Formula	Symmetry	Theory	Remark	Result
RbH2PO2 (rubidium hypophosphite)	Pnma	r2SCAN meta-GGA	-	square root of the per-axis mean-square displacement (MSD) of Rb at 298 K 0.178 angstrom; square root of the per-axis mean-square displacement (MSD) of H at 298 K 0.315 angstrom; square root of the per-axis mean-square displacement (MSD) of P at 298 K 0.189 angstrom; square root of the per-axis mean-square displacement (MSD) of O at 298 K 0.209 angstrom
LaIrO4	P21/c	r2SCAN meta-GGA	has imaginary modes; may be too low, without LO-TO splitting	max. phonon frequency 692 1/cm